Computed values

Within GGA-PBEsol, LaRhCo2 in R-3m is found to have a volume of 18.0 Å3/atom.

Within MACE-MPA-0 (machine-learned potential), LiTaSe3 in No. 161 is found to have a volume of 22.4 Å3/atom.

Within r²SCAN, ZnAu2GeS2Se2 in No. 5 is found to have a volume of 24.1 Å3/atom.

Within r²SCAN, KNa2Au3Sb2 in No. 166 is found to have a volume of 26.5 Å3/atom.